Simulation summary

## gaseous TeO3⁺, doublet, cation of: tellurium trioxide
ωB97X-D3(BJ) results
Te-O distance (center to ligand): 1.901 Å
smallest O-Te-O angle: 95 degrees
largest O-Te-O angle: 99 degrees

## gaseous TeOCl2⁻, doublet, anion of: dichlorooxotellurium
ωB97X-D3(BJ) results
Te-O distance: 1.798 Å
Te-Cl distance (center to ligand): 2.566 Å
Cl-Te-Cl angle: 168 degrees
Cl-Te-O angle: 96 degrees

## gaseous TeO, name: tellurium monoxide
ωB97X-D3(BJ) results
Te-O distance: 1.804 Å